r2SCAN+rVV10 run on unsupported 6-cation-layer HfO₂ (100) slab cleaved from the antipolar Pbca phase, orientation given for a 10.0 × 5.2 × 5.0 Å bulk cell, each surface with 1 NH in place of 1 O per 26 Å² (remark: not checked against measurements) finished: mean nearest-neighbor cation–anion distance in cation layer 1 from the surface (two-face average) = 2.093 angstrom, mean nearest-neighbor cation–anion distance in cation layer 2 from the surface (two-face average) = 2.107 angstrom, mean nearest-neighbor cation–anion distance in cation layer 3 from the surface (two-face average) = 2.131 angstrom